{"formula": "reaction Co(Me-amd)2(g) + 2 SiH3N(CH3)2(g) → CoSi2(s) + 2 CH3CHNCH3(g) + 2 CH3NCH2(g) + 2 HCN(g) + 5 H2(g)", "case": "Me-amd: N,N'-dimethylacetamidinate", "xc": "rev-vdW-DF2", "remark": "this method missed its lab check, putting depositions too far uphill", "electronic reaction energy [eV]": 3.87, "reaction free energy with each gas at 1 bar (200 °C) [eV]": -2.04, "reaction free energy with each gas at 1 bar (300 °C) [eV]": -3.07, "reaction free energy with each gas at 1 bar (400 °C) [eV]": -4.11}
{"formula": "reaction Ir(hfac)(CO)2(g) + 5/2 CH3OH(g) → Ir(s) + 5/2 CHCF(g) + 2 CO2(g) + 5/2 HCHO(g) + 7/2 HF(g)", "case": "hfac: hexafluoroacetylacetonate", "xc": "optB88-vdW//rev-vdW-DF2", "remark": "this method missed its lab check, putting depositions too far uphill", "electronic reaction energy [eV]": 7.53, "reaction free energy with each gas at 1 bar (200 °C) [eV]": 1.80, "reaction free energy with each gas at 1 bar (300 °C) [eV]": 0.73, "reaction free energy with each gas at 1 bar (400 °C) [eV]": -0.33}
{"formula": "reaction Ni(acac)2(g) + 1/2 (CH3)3CNH2(g) → Ni(s) + 2 Hacac(g) + 3/4 C2H4(g) + 1/2 HCN(g)", "case": "Hacac: acetylacetone (enol), acac: acetylacetonate", "xc": "RPBE//rev-vdW-DF2", "remark": "this method missed its lab check, putting depositions too far uphill", "electronic reaction energy [eV]": 1.13, "reaction free energy with each gas at 1 bar (200 °C) [eV]": -0.53, "reaction free energy with each gas at 1 bar (300 °C) [eV]": -0.84, "reaction free energy with each gas at 1 bar (400 °C) [eV]": -1.13}